RPBE ΔSCF on r2SCAN+rVV10 geometries predicts that a surface Pt atom (bonded to 9 Pt, and to O of the adsorbate; level with the adsorbate-free surface's top heavy atom) beside intact adsorbed acetylacetone (enol) on bare Pt(111) (coverage 0.94 per nm²) (remark: its lab check passed, but had no case like this) has a Pt 4f7/2 core-level binding energy relative to E_F (calibrated against one experimental peak) of 71.23 eV and a XPS chemical shift of Pt 4f7/2 from the substrate component of 0.17 eV.